Computed values

tetragonal TiAuAl₂ [P4/mmm, no. 123] by HSE06 -> bulk modulus B 136 GPa
face-centered cubic platinum(311), thickness t = 7.1 Å by HSE12s -> work function 5.72 eV [expt.: Pt (Fm-3m): work function 5.7 eV (approximate mid-value of reported values)]
breyite (monocalcium silicate) [P1̄, no. 2], substitutional Ag impurity at the Ca site (site 1 of 3), 1-in-6 replacement by vdW-DF-C09 -> theoretical widest band gap in the vicinity of the Fermi level 3.383 eV, theoretical HOMO-LUMO energy gap ΔEHL 0.330 eV
tetragonal BaAg₃In₄ [P4/mmm, no. 123], substitutional Al impurity at the In site, 12.5% Al doping by PBEsol -> electronic DOS in a window of about ±0.4 eV centered on the Fermi energy 0.456 states/eV per atom
trigonal SbTeBr [P3m1, no. 156], sheet, 3-layer stack by rVV10 -> cleavage energy Ecl 0.49 J/m²
Sc5PSe4 [I4/m] by LDA -> electronic DOS in a window of about ±0.4 eV centered on the Fermi energy 0.506 states/eV per atom
tetragonal cadmium diarsenide [I4₁22, no. 98], substitutional Mn impurity at the As site, 1-in-16 replacement by r²SCAN -> net spin magnetization integrated over the cell 4 μB, maximum local spin moment 3.923 μB
Nb2Mo6C3N5 [P3m1], W substituting for Mo (site 2 of 6), 16.7% W by PBEsol -> electronic DOS in a window of about ±0.4 eV centered on the Fermi energy 0.318 states/eV per atom